DFT results

Crystal, System, Method, Shortest N-O distance [Å], N-Cl distance [Å]
gaseous ClNO2⁻, "doublet, much stretched, anion of: nitryl chloride", ωB97X-D3(BJ), 1.199, 2.599